Computed values

r2SCAN+rVV10 gives Y3SnSe2 (C2/c) a resistivity times mean free path along worst axis of 32.4 ×10⁻¹⁶ Ω m².